DFT results

We ran HSE06-D3(BJ)//r²SCAN+rVV10 on the reaction O-SiI3* + H → O-SiI2* + HI (ligand's removal by a hydrogen atom; following O-H* + SiI4 → O-SiI3* + HI; the grafted Si is bonded to one O of the surface) on hydroxylated α-cristobalite SiO2(101) (single silanols, 4.9 OH/nm²) (1.63 nm² cell) and found that its computed initial band gap E_g of the thin slab with its surface states is 4.74 eV, its pre-reaction HOMO level of the slab relative to E_vac is -7.37 eV, its E_LUMO of the slab vs. vacuum (before the step) is -2.63 eV, its computed E_LUMO − E_HOMO of the thin slab after the step (surface states counted, any volatile product removed) is 2.33 eV, its energy of the slab's highest occupied state with respect to vacuum after reaction and desorption of any gaseous byproduct is -6.31 eV and its position of the reacted slab's lowest empty electronic state relative to E_vac after release of any product gas is -3.98 eV.